B4N3As (Pmm2), under biaxial strain of +1% in the (100) plane by SCAN -> N(E) within ~0.2 eV of E_F 0.021 states/eV per atom, strain energy per atom 3.225 meV/atom, mean in-plane normal stress in the tension-positive convention 7.113 GPa
Fe5Co4Pd (P4/mmm) by PBEsol -> N(E) within ~0.2 eV of E_F 0.753 states/eV per atom, spin polarization near E_F -64.09 %, largest on-site spin moment 2.842 μB
TiIrPd2Si4 (Pm), +2% biaxial strain in the (001) plane by PBEsol -> N(E) within ~0.2 eV of E_F 0.305 states/eV per atom, strain energy per atom 8.953 meV/atom, mean in-plane normal stress in the tension-positive convention 4.929 GPa
CrSi2 (chromium disilicide) (Fm-3m) by WC -> N(E) within ~0.2 eV of E_F 0.892 states/eV per atom, mean Fermi speed 3.869 10⁵ m/s, spin polarization near E_F -14.11 %, largest on-site spin moment 1.973 μB, ΔE relative to P6422 573.0 meV/atom
Fe2Pt3Ni3 (P4mm) by PBE -> N(E) within ~0.2 eV of E_F 0.836 states/eV per atom, spin polarization near E_F -55.35 %, largest on-site spin moment 3.063 μB
TiNbCo6 (P4/mmm) by LAK -> N(E) within ~0.2 eV of E_F 0.591 states/eV per atom
Ta2MoCN2 (P-6m2) by PBEsol -> N(E) within ~0.2 eV of E_F 0.316 states/eV per atom, ħω_p (directional average) 2.688 eV, intraband plasma energy for polarisation parallel to the basal plane 3.224 eV, ρ_0λ averaged over transport directions 21.05 10⁻¹⁶ Ω m², ρλ figure of merit for basal-plane transport 14.68 10⁻¹⁶ Ω m²
Co2Ag2In3Al3 (Pm) by vdW-DF-C09 (remark: doubtful) -> N(E) within ~0.2 eV of E_F 0.335 states/eV per atom
TaMo3 (Cmmm) by LDA -> N(E) within ~0.2 eV of E_F 0.471 states/eV per atom, mean Fermi speed 7.226 10⁵ m/s
PbSiCSn (P3m1) by r2SCAN (remark: doubtful) -> N(E) within ~0.2 eV of E_F 0.267 states/eV per atom
NbPtS4, 2D sheet, +2.4% in-plane biaxial strain by PBE (remark: doubtful: the average over energy may be far from the value at the Fermi level itself, and can even change the other way) -> N(E) within ~0.2 eV of E_F 0.588 states/eV per atom
LaScAlN3 (I4mm), same cell size and shape as YScAlN3 by PBEsol (remark: doubtful) -> N(E) within ~0.2 eV of E_F 0.063 states/eV per atom